[r²SCAN+D3(BJ)] Hf₂TiSe₄Te₂ [P3m1]: formation energy from the elements = -1.2 eV/atom
[r2SCAN] InCu₂ [P3̄m1]: formation energy from the elements = 0.2 eV/atom; vs expt.: InCu2 (η, P63/mmc): formation enthalpy = -24 kJ/mol
[optB88-vdW] AgCuTa₂S₆ [Cmmm]: formation energy from the elements = -0.7 eV/atom
[LDA] Pt2TlZn [P4/mmm] (remark: doubtful: it includes the strain energy of another functional's geometry): formation energy from the elements = -0.2 eV/atom
[MACE-MPA-0 (machine-learned potential)] Pd₃Sn [Pmmn]: formation energy from the elements = -0.5 eV/atom
[MACE-MPA-0 (machine-learned potential)] GaB₂N₃ [P3m1]: formation energy from the elements = -0.6 eV/atom
[vdW-DF] Nb2Mo2CO3 [P3m1]: formation energy from the elements = -1.1 eV/atom
[r2SCAN] Ba2HfPbO6 [P4/mmm]: formation energy from the elements = -2.8 eV/atom